| Formula | Space group | Theory | Result |
|---|---|---|---|
| ordered K0.25Rb0.75SrAs | No. 107 | r2SCAN+SOC | hole effective mass mh* harmonically averaged over directions 0.907 mₑ |
| HfPdZn4 | No. 191 | DFT (r2SCAN) | product of resistivity and electron mean free path along the c direction 13.67 10⁻¹⁶ Ω m² |